Simulation summary

BaCaSb (P4/nmm), (100) surface, 12.3 Å film by hybrid DFT (HSE06) => calculated energy gap 0.00 eV
Ag5Cu4 (P31m), (10-10) surface, 12.4 Å film by hybrid DFT (HSE06) => calculated energy gap 0.00 eV
RbLiBr2 (Immm, orthorhombic), (100) slab, 10.7 Å thick by HISS => calculated energy gap 5.52 eV
Au2SnBi2 (P2_1/m, monoclinic), (010) slab, 4.3 Å thick by hybrid DFT (HSE06) => calculated energy gap 0.00 eV